The band of the symmetric Hf-Cl stretch of Cl bonded to Hf (one mode per cell) at the reacting site after the step O-H* + HfCl4 → O-HfCl3* + HCl on (0001) face of beta-Si$_3$N$_4$ carrying 6.0 OH sites and 6.0 NH sites per nm² (slab model with a cell area of 1.5 nm²) was studied in r2SCAN+rVV10 (remark: the product may have lower forms), where its average length of the stretching bonds equals 2.325 Å and its Cartesian interatomic force constant along the bond equals 15.0 eV/Å².